MACE-MPA-0 (machine-learned potential) gives hexagonal InN (+1.5% biaxial strain in the (0001) plane) an energy relative to the unstrained cell of 4.927 meV/atom and a mean in-plane stress, positive in tension of 3.186 GPa.